Computed values

With r2SCANh, we obtain for double perovskite WMgBa$_{2}$O$_{6}$ a calculated smallest direct gap of 4.23 eV.